{"compound": "La4As2SbBi", "space_group": "P2/m, monoclinic", "method": "PBEsol", "density of states within about 0.2 eV of the Fermi energy [states/eV per atom]": 0.160}
{"compound": "Na2Hg2GeSn", "space_group": "P-6m2, hexagonal", "method": "AM05", "density of states within about 0.2 eV of the Fermi energy [states/eV per atom]": 0.324}
{"compound": "vanadium chromium magnesium boride VCr2MgB4", "space_group": "Pmmm, orthorhombic", "method": "r²SCAN", "density of states within about 0.2 eV of the Fermi energy [states/eV per atom]": 0.403, "G_Hill [GPa]": 176.1, "polycrystalline Young's modulus (Hill) [GPa]": 407.7, "ν (Hill average)": 0.158, "polycrystalline longitudinal sound velocity [km/s]": 9.338, "isotropic aggregate VS [km/s]": 5.953}
{"compound": "intermetallic WPtNi2Al4", "space_group": "R3m, rhombohedral", "system": "+2.25% [11-20] uniaxial strain, lateral dimensions fixed", "method": "PBEsol", "density of states within about 0.2 eV of the Fermi energy [states/eV per atom]": 0.569, "ΔE vs. the undeformed cell [meV atom⁻¹]": 5.852, "σ (uniaxial, tension positive) [GPa]": 6.085}
{"compound": "Ag3Sn", "space_group": "P63/mmc", "method": "TM", "density of states within about 0.2 eV of the Fermi energy [states/eV per atom]": 0.280}
{"compound": "Co2TiSi2", "space_group": "I4/mmm", "method": "HSE06", "density of states within about 0.2 eV of the Fermi energy [states/eV per atom]": 0.347, "G_Hill [GPa]": 109.4, "polycrystalline Young's modulus (Hill) [GPa]": 278.6, "C11 [GPa]": 330.2, "C12 [GPa]": 142.2, "C13 [GPa]": 131.2}
{"compound": "TiC", "space_group": "P63/mmc", "system": "at 4 GPa", "method": "rMS-RPBEl", "density of states within about 0.2 eV of the Fermi energy [states/eV per atom]": 0.247, "avg. Fermi velocity vF [10⁵ m/s]": 4.466}
{"compound": "strontium gold germanide Sr2Au6Ge", "space_group": "Fm-3m, cubic", "system": "using the Sr2Au6Sn cell parameters", "method": "PBEsol", "density of states within about 0.2 eV of the Fermi energy [states/eV per atom]": 0.327}
{"compound": "WPdTe3Se", "space_group": "P3m1, trigonal", "method": "HSE06", "density of states within about 0.2 eV of the Fermi energy [states/eV per atom]": 0.267}
{"compound": "hafnium vanadium silicide HfVSi", "space_group": "P-62m, hexagonal", "method": "r2SCAN+rVV10", "density of states within about 0.2 eV of the Fermi energy [states/eV per atom]": 0.920, "spin polarisation in the vicinity of the Fermi level [%]": 37.64, "max. atomic spin moment ms [Bohr magnetons]": 1.217}
{"compound": "Ca2SrAl2As4", "space_group": "C2/m", "method": "LDA", "density of states within about 0.2 eV of the Fermi energy [states/eV per atom]": 0.027}
{"compound": "NaIn2TiCl6", "space_group": "R-3", "method": "PBEsol", "density of states within about 0.2 eV of the Fermi energy [states/eV per atom]": 0.712, "spin polarisation in the vicinity of the Fermi level [%]": 100, "max. atomic spin moment ms [Bohr magnetons]": 0.864}